InGa₄PAs₄ [R3m, #160] by DFT-r2SCAN -> heat of formation -0.42 eV per atom
Ti₇GaN₂ [Fm3̄m, #225], substitutional oxygen on the nitrogen site, site fraction 1/8 by SevenNet-0 (machine-learned potential) -> substitutional energy -1.25 eV
Fr2RbSb [P63/mmc] by PET-MAD-S 1.6 (machine-learned potential) -> incompressibility 13 GPa
Sn₄GeS₄Se₆ [Cm, #8] by PET-MAD-S 1.6+D3(BJ) (machine-learned potential) -> incompressibility 38 GPa
ordered GaP₀.₅Sb₀.₅ [P1, #1], substitutional indium on the gallium site (site 4 of 6), site fraction 1/12 by optB86b-vdW (remark: doubtful: it includes the strain energy of another functional's geometry) -> substitutional energy 0.39 eV
Hf5TiN5 [C2/m], (100) surface, 9.4 Å film by optB88-vdW (remark: doubtful: it includes the strain energy of another functional's geometry) -> surface energy 3.14 J m⁻²
SrLu₂O₄ [Fddd, #70] by DFT-HSE06 -> computed max. energy gap near E_F 4.923 eV, computed HOMO-LUMO energy gap ΔE_HL 4.923 eV
ZrVMoGe₂ [Pmc2₁, #26] by DFT (LDA) -> near-Fermi-level density of states (DOS, window half-width ≈ 0.4 eV) 0.745 states/eV per atom, alloy formation enthalpy from the P4/mbm parent compounds V₂MoGe₂ and Zr₂MoGe₂ 62.84 meV/atom